Crystal  Functional  Shortest bond from adsorbate C to surface Ru [Å]  Shortest bond from adsorbate H to surface Ru [Å]  Longest C-H bond length within the adsorbate [Å]  Longest C-C bond length within the adsorbate [Å]
CH3CHCH2 adsorbed on Ru(0001)  rev-vdW-DF2  2.16  2.00  1.15  1.51